We ran r2SCAN+rVV10 on Mo(CO)6 adsorbed on the clean MgO(100) surface (associative (non-dissociative) adsorption at 0.71 nm⁻²) (remark: a bond of the surface opens) and found that its minimum O-Mg distance between adsorbate O and surface Mg is 2.11 angstrom, its minimum C-O distance between adsorbate C and surface O is 1.24 angstrom, its largest Δr(C–O) upon adsorption is 0.269 angstrom and its largest Δr(Mo–C) upon adsorption is 0.235 angstrom.